Calculated properties

Within TASK, InGaN2 in #164 is found to have a median energy of optical transitions of 6.904 eV.

Within TASK, VNb5Sn2 in #115 (+1.6% biaxial strain parallel to (100)) (remark: doubtful: the cells may differ in a second way, such as a distortion that only some of them made, so their differences needn't come from the stated change) is found to have a density of states within about 0.2 eV of the Fermi energy of 1.084 states/eV per atom.

Within DFT (r2SCAN), Zn2SeTe in #59 is found to have a density of states within about 0.2 eV of the Fermi energy of 0.246 states/eV per atom.

Within DFT (LDA), MgGa2GeN4 in Pmm2 is found to have an electron effective mass m* of 0.19 m_e.

Within DFT (r2SCAN), CrBrI2 in #38 (remark: not the ground state; doubtful) is found to have an electron effective mass m* of 0.75 m_e.

Within r²SCAN+D3(BJ), CTe2 in Pbcn (-1.6% biaxial strain in the (001) plane) (remark: doubtful) is found to have an electron effective mass m* of 0.63 m_e.

AgC4N3 in Ima2 (at 6 GPa) was studied in r²SCAN+D3(BJ) (remark: doubtful), where its electron effective mass m* equals 2.25 m_e.

Within MACE-MPA-0 (machine-learned potential), Au2ZnIn3 in #224 is found to have a GH of 14.64 GPa, a Young's modulus (Voigt–Reuss–Hill average) of 40.41 GPa, a C11 of 71.59 GPa, a C12 of 48.26 GPa, a C44 of 17.05 GPa and a Hill-averaged Poisson ratio of 0.380.

Within DFT-PBEsol, BaCaAl4Se4Te4 in C222 (+0.75% uniaxial strain along [010]) is found to have a calculated minimum direct energy gap of 2.400 eV.

NiSn4 in P3121 was studied in PET-OMat-S (machine-learned potential), where its mean atomic volume equals 23.5 Å³/atom.

Within N12, InCuSe in #166 is found to have an E_form of 0.09 eV per atom.

Within PET-OMat-S+D3(BJ) (machine-learned potential), C4H5N3Se in P-1 (at 1.5 GPa) is found to have a min. optical phonon freq. at Γ (imag. as negative) of 46.43 cm⁻¹.

SrY3Mg4 in #123 was studied in DFT-PBEsol, where its density of states within about 0.2 eV of the Fermi energy equals 1.219 states/eV per atom, its GH equals 18.59 GPa, its Young's modulus (Voigt–Reuss–Hill average) equals 47.58 GPa, its C11 equals 75.60 GPa, its C12 equals 1.44 GPa and its C13 equals 30.58 GPa.

Cd5CrNi2O8 in #123 (constrained to the Mg5CrNi2O8 lattice) was studied in DFT-PBEsol, where its total magnetic moment per atom equals 0.32 μB per atom.

tungsten(VI) oxytetrafluoride (WOF4) in #15 was studied in rVV10, where its calculated band-gap energy equals 4.27 eV.

Within DFT-PBEsol, Hf2Mn3Ru in #166 is found to have a total magnetic moment per atom of 0.39 μB per atom.

Ta2TiNb12 in #87 (-1.5% uniaxial strain parallel to [001]) was studied in DFT (r2SCAN), where its calculated band-gap energy equals 0.00 eV.

Within hybrid DFT (HSE06), cubic Ba2BiTaO6 is found to have a mean atomic volume of 15.9 Å³/atom.

FePt8 in #139 was studied in SevenNet-l3i5 (machine-learned potential), where its GH equals 63.25 GPa, its Young's modulus (Voigt–Reuss–Hill average) equals 177.0 GPa, its C11 equals 426.3 GPa, its C12 equals 213.3 GPa, its C13 equals 254.0 GPa and its C33 equals 336.6 GPa.

Within DFT (r2SCAN), Mg2Cu3SbO6 in R-3c (-2.4% biaxial strain in the (10-10) plane, other dimensions held) is found to have an energy relative to the unstrained structure of 19.08 meV atom⁻¹ and a mean in-plane normal stress in the tension-positive convention of -10.95 GPa.

Within DFT (r2SCAN), ScInSe2 in #164 (constrained to the ScInTe2 lattice) is found to have an average nearest-neighbour interatomic distance of 3.027 Å and an average of the 3 shortest interatomic distances from the Se site of 2.841 Å.

Within SOGGA, TiCr6Ge6 in #191 is found to have a calculated band-gap energy of 0.00 eV.

CaSiH6 in #148 was studied in DFT-PBEsol, where its calculated band-gap energy equals 1.22 eV.

Within DFT (r2SCAN), W2B3 in #63 is found to have a density of states within about 0.2 eV of the Fermi energy of 0.363 states/eV per atom, a GH of 166.1 GPa, a Young's modulus (Voigt–Reuss–Hill average) of 429.4 GPa, a Hill-averaged Poisson ratio of 0.293, a vL (polycrystal) of 6.328 km/s and an aggregate shear-wave velocity VS of 3.424 km/s.

LiHfCoGe in #216 was studied in MACE-MPA-0 (machine-learned potential), where its E_form equals -0.50 eV per atom.

copper cyanide (CuCN) in #160 was studied in HSE06+D3 (remark: doubtful: it relaxed to a cell whose proportions differ from the given one's by over 8%), where its calculated band-gap energy equals 4.18 eV.

Within OFR2, V4Pd5Pt3 in #5 (+1.5% biaxial strain parallel to (001)) is found to have a density of states within about 0.4 eV of the Fermi energy of 0.811 states/eV per atom.

fluorite-type americium(IV) oxide (+2.25% biaxial strain parallel to (001)) was studied in PBEsol+SOC (remark: doubtful), where its calculated band-gap energy equals 0.00 eV.

MnCo2Al3 in #139 was studied in DFT (LDA), where its E_form equals -0.50 eV per atom.

LiFeHfTiO6 in #146 was studied in TASK, where its total magnetic moment per atom equals 0.50 μB per atom.

Within WC, Ru3GaC in Pm-3m is found to have a calculated band-gap energy of 0.00 eV.

Within PBEsol+DMFT, Ni5Te8 in #12 is found to have a calculated band-gap energy of 0.00 eV.